First-principles data

When trigonal Ge2Bi2S5 (P3m1) (43% unlike-species pairs, P3m1 ordering) is calculated with DFT (LDA) (remark: doubtful: it includes the strain energy of another functional's geometry), the relative energy taking the P-3m1 atomic ordering with 29% unlike-species pairs as zero is 29.45 meV per atom. We ran rev-vdW-DF2 on Sn2As2Se5 (P3m1) and found that its relative energy taking the P-3m1 atomic ordering with 29% unlike-species pairs as zero is 1.085 meV per atom.